Computed values

compound & system & method & remark & result \\
\hline
first transition state in the aqueous cleavage of the Si-Si bond of Si(SiH3)F2-SiH3 (a cluster model of silicon) by OH⁻ & 4 further explicit waters, etchant at 1 mol/L, associative path; at this point: Si-O forms and 2 H transfers & ωB97M-V/SMD//B3LYP-D4 & - & Wiberg bond index of the Si–Si bond to the leaving group 0.94; IAO partial charge of the central Si 1.15 e; IAO partial charge of the leaving silicon atom 0.35 e; Wiberg bond index (WBI) for the incipient Si–O bond 0.14 \\
ferroelectric orthorhombic hafnium oxide & N_O-Sr_Hf associate, charge 0, spin 1/2, on the O site with 3 Hf at a mean 2.10 Å, about C1 symmetry, nucleus: Sr with 7 O at 2.34 to 2.92 Å and 1 N at 2.71 Å, part of the defect, 2.71 Å from the atom with the most spin & HSE06 & the electron may be partly the host's own; the isotropic part lacks core polarization & ⁸⁷Sr A-tensor principal component with the smallest absolute value -0.20 MHz; ⁸⁷Sr principal hyperfine coupling constant of intermediate magnitude 0.72 MHz; ⁸⁷Sr A-tensor principal value A3 (ordered by increasing magnitude) 0.91 MHz \\
interstitial H near the Si3N4/GaN(1-100) interface & 1.3 Å inside a-Si3N4 from interface 2, coordinated by 1 N (q = +1) or 1 Si (q = -1) & HSE06 & one site in one model; one charge is only metastable; the H stays a proton, with its electrons on the stack's own atoms; its depth differs with its charge; this method missed its lab check; includes rebonding & ε_vert(0→+1) − E_VBM(GaN) 2.85 eV; Franck-Condon relaxation energy in charge state +1 after the vertical transition from 0 2.27 eV; mass-weighted structural difference between the equilibrium geometries in charge states +1 and 0 4.8 amu^½ Å \\
β-Si3N4(0001) with 6.0 NH2/nm² and 6.0 NH/nm² & band of the antisymmetric N-H stretch of hydrogen-bonded NH2 bonded to Si (one mode per cell) at the reacting site after the step N-H* + Si(nPr)(OMe)3 → N-Si(nPr)(OMe)2* + MeOH, 1.5 nm² per periodic cell & r2SCAN+rVV10 & the product may have lower forms & mean length of the bonds involved in the stretch 1.012 angstrom; Cartesian IFC between the bonded atoms in the bond direction 41.6 eV/Å²; hydrogen-bond length from H to N or O 2.25 angstrom \\